Calculated properties

Ge2Te5Y2 [P-3m1] | r2SCAN+rVV10 | mean electron mass: 0.63 electron masses
Ag5Cl2PS4 [Amm2], +3% uniaxial strain along [001] | PBE+D3 | mean electron mass: 0.24 electron masses
titanium dioxide (TiO2) [Fm-3m], on the lattice of ZrO2 | MS2 | mean electron mass: 1.12 electron masses [measured: unstrained TiO2 (anatase, I41/amd): electron mass = 1 m_e (approximate)]
NbSeI2, sheet | DFT-LDA | mean electron mass: 0.31 electron masses
Cu2InAlO4 [Imm2] | LDA+U | mean electron mass: 0.44 electron masses
BiSbSeTe2, ultrathin sheet, +3% uniaxial strain along a shortest lattice vector, other dimensions held | GGA-PBEsol | mean electron mass: 0.09 electron masses
Y2BiNbO7 [Imma] | BLYP | mean electron mass: 0.77 electron masses
HfO6Pb2Zr [Fm-3m] | GGA-PBE | mean electron mass: 0.27 electron masses
Hf2O8SiTi [I-4m2] | revPBE | mean electron mass: 1.64 electron masses
Al4BiSb3 [Cm] | GGA-PBEsol | mean electron mass: 0.15 electron masses
H8Li2TiZn [P-1], +3% uniaxial strain along [001] | GGA-PBE (remark: doubtful) | mean electron mass: 1.45 electron masses
Ge7S2Se6Sn [Pm], -1.6% biaxial strain in the (001) plane | GGA-PBEsol (remark: doubtful: the gap is so narrow that the bands may be inverted) | mean electron mass: 0.23 electron masses
BiO6Pb2Ta [Pmm2] | r2SCAN+rVV10 | mean electron mass: 0.54 electron masses
Ba2O9SrTi3 [P-3m1], -3% uniaxial strain along [11-20] | vdW-DF2 | mean electron mass: 0.61 electron masses
CdH2O4Ti [Pm] | GGA-PBEsol | mean electron mass: 1.60 electron masses
Mg2Zn3O5 [R3m] | GGA-PBEsol | mean electron mass: 0.23 electron masses
S8Sn2TiZr, ultrathin sheet, +1% biaxial strain in its plane | GGA-PBE (remark: doubtful: the gap is so narrow that the bands may be inverted) | mean electron mass: 0.46 electron masses
Ba2O6TiZr [Pmm2], +1.5% shear strain between [001] and [100] | GGA-PBE (remark: doubtful: the cells may differ in a second way, such as a distortion that only some of them made, so their differences needn't come from the stated change) | mean electron mass: 0.74 electron masses
Al2SeS [P-6m2] | PBE+D3 | mean electron mass: 0.51 electron masses
sodium tetrathiostannate (Na4SnS4) [P-421c], -2% uniaxial strain along [110] | r²SCAN | mean electron mass: 0.36 electron masses
Sc4GaAlAs6 [P3m1] | GGA-PBEsol | mean electron mass: 0.13 electron masses
LaScTe3 [P3m1], on the lattice of LaAlTe3 | PBE+D3(BJ) | mean electron mass: 2.35 electron masses
CdO3Sn2 [C2/m], -2.4% uniaxial strain along [010] | GGA-PBEsol | mean electron mass: 0.39 electron masses
LaNaO6Zr2 [Pmma] | r²SCAN (remark: doubtful) | mean electron mass: 0.78 electron masses
AlIn2O6Sc [R3], +3% uniaxial strain along [1-100] | GGA-PBEsol (remark: doubtful: the differences between the cells may be largely numerical noise or rounding) | mean electron mass: 0.32 electron masses
BaCl6Cs2Pb [P4/mmm], at 2 GPa | GGA-PBE | mean electron mass: 0.36 electron masses
MgS3 [P-421m] | GGA-PBEsol | mean electron mass: 0.37 electron masses
6H-silicon carbide, +1% biaxial strain in the (0001) plane | r²SCAN | mean electron mass: 0.45 electron masses [measured: unstrained SiC (6H, P63mc): electron mass = 0.69 m_e]
SnZnTe2 [P63mc] | GGA-PBE | mean electron mass: 0.35 electron masses
ordered Ge1.5Si1.5N4 [Imm2] | PBEsol+D3 | mean electron mass: 0.37 electron masses
PZT 50/50 (Pb2ZrTiO6) [I4mm], +1% uniaxial strain along [001] | GGA-PBE (remark: doubtful) | mean electron mass: 0.95 electron masses
cubic LaAlO3 [Pm-3m], +3% uniaxial strain along [110] | WC | mean electron mass: 0.55 electron masses